crystal & space group & case & method & calculated band-gap energy [eV] \\
\hline
ZrIn6 & Fm-3m & - & HSE & 0.00 \\
LuZnAsO & P4/nmm & - & HSE & 1.73 \\
NaAl2BiO6 & R3 & lattice fixed to that of NaTi2BiO6 & HISS & 2.47 \\
PtNi3O6 & R3 & - & PBEsol+SOC & 0.16 \\